DFT-PBEsol gives the band of the Hf-O stretch of OH bonded to Al and Hf (one mode per cell) at the reacting site after the step O-H* + AlMe3 → O-AlMe2* + CH4 on hydroxylated monoclinic HfO<sub>2</sub>(-111) slab carrying 2.3 bridging and 2.3 terminal OH groups per square nanometer (lateral cell size 1.3 nm²) (remark: not checked against measurements; the product may have lower forms; less sure, as it couples to atoms that were held) an infrared intensity (per cell, field normal to the surface) of 11 km/mol.
DFT-PBEsol predicts that randomly placed Rh atoms on Ni sites in NiSi (Pnma, #62) (c = 3.1/100 per lattice site, or 6% relative to Ni sites only) has a shortest distance from Rh to the nearest Rh of 2.75 Å, a shortest distance from Rh to the nearest Ni of 2.65 Å, a shortest distance from Rh to the nearest Si of 2.31 Å, a shortest distance from Ni to the nearest Ni of 2.62 Å, a shortest distance from Ni to the nearest Si of 2.21 Å and a shortest distance from Si to the nearest Si of 2.60 Å.
DFT-r2SCAN predicts that a Zn atom (bonded to 4 O; 3.56 Å from the defect) at an O vacancy (charge +2; the missing O was bonded to 4 Zn; nearest metals Zn at 2.0 Å, Zn at 2.2 Å, Zn at 2.6 Å, Zn at 2.9 Å and Zn at 3.3 Å) in amorphous Ga-Zn oxide (Ga:Zn = 1:5) (remark: not checked against measurements; a learned potential made the glass; without the cell's charged background, about 0.2 eV higher per unit of positive charge; with the core hole its sign may differ) has an initial-state Zn 1s binding-energy shift (relative to its element's mean in the defect-free film) of 0.00 eV and an initial-state Zn 1s binding-energy shift (relative to the same atom without the defect) of 0.43 eV.
DFT-r2SCAN predicts that an O atom (bonded to 1 Ga and 3 Zn; to 2 Ga and 2 Zn without the defect; 2.33 Å from the defect) at an O vacancy (charge +2; the missing O was bonded to 4 Zn; nearest metals Zn at 1.9 Å, Zn at 2.0 Å, Zn at 2.2 Å, Zn at 2.5 Å and Zn at 3.4 Å) in amorphous In-Ga-Zn-O (In:Ga:Zn = 1:1:4) (remark: not checked against measurements; a learned potential made the glass; includes a lasting rearrangement of the glass; without the cell's charged background, about 0.2 eV higher per unit of positive charge; with the core hole its sign may differ) has an initial-state O 1s binding-energy shift (relative to its element's mean in the defect-free film) of 0.22 eV and an initial-state O 1s binding-energy shift (relative to the same atom without the defect) of 0.30 eV.
DFT-HSE06 predicts that a complex of a F-for-O substitution and an Y-for-Al substitution in α-Al<sub>2</sub>O<sub>3</sub> (most stable configuration of each charge state) (remark: its two charges lie on unlike sites or axes; it may have changed its form; not checked against measurements) has a transition level above the valence band top at -2% biaxial strain in the (001) plane (+1/-1) of 7.079 eV.
harmonic transition-state theory on r2SCAN+rVV10//rev-vdW-DF2 predicts that the reaction Ru(EtCp)2* → Ru(cyclo[C(CHCH3)CHCHCHCH])(EtCp)* + H* on Ru(0001) precovered with 7.5 CO per nm² (simulation cell of 1.59 nm² in the surface plane) (remark: the same calculation in rev-vdW-DF2 missed its lab check on clean surfaces' barriers; any barrier to entering the layer is left out; may be too fast, as any rise to the separated fragments isn't counted) has a log10 of the reaction probability per collision from the gas (300 °C, if the layer doesn't block it) of 0.0.
RPBE//rev-vdW-DF2 predicts that SiH<sub>2</sub>N(C(CH<sub>3</sub>)(NCH<sub>3</sub>))(CH<sub>3</sub>) at the Co/Si-terminated CoSi<sub>2</sub>(110) surface (remark: the same calculation in rev-vdW-DF2 missed its lab check) has a formation energy (against CH4(g), NH3(g), SiH4(g) and H2(g)) of 4.75 eV.
DD-PBE0 on HSE06 geometries gives an Au-for-Ga substitution in wurtzite GaN (charge 0, spin 1, about Cs symmetry, nucleus: Ga with 4 N at 1.94 to 1.95 Å, 3.24 Å from the atom with the most spin, mean of 2 alike) (remark: the ground state is unsure) a quadrupole coupling eQVzz/h of ⁶⁹Ga of 6.83 MHz and a net spin on the atom (in its Voronoi cell) of 0.000 electrons.